Calculated properties

We ran r2SCAN on YNi2Ga5 (Immm) and found that its magnetic moment is 0.0 μB per atom.
When Mn6Co5Ga (Cmmm) is calculated with PBEsol, the phonon-limited resistivity at 300 K along the best direction is 22.41 μΩ cm.